DFT results

Crystal, Symmetry, Method, Computed band gap [eV]
SrBiO2I, Cmcm, hybrid DFT (HSE06), 3.87
MoMn2P12, C2/c, hybrid DFT (HSE06), 0.76
NaOH, P4/nmm, hybrid DFT (HSE06), 5.33
CdSiSe2S, P42/mnm, DFT (r2SCAN), 2.62
KPdTlAs2, Cmcm, hybrid DFT (HSE06), 0.40
Ba4(O2)Br6, P63mc, an optimally tuned hybrid with spin-orbit coupling, 6.68
KC4N3, Pmmn, hybrid DFT (HSE06), 5.07
CuScTe2, Cc, hybrid DFT (HSE06), 0.75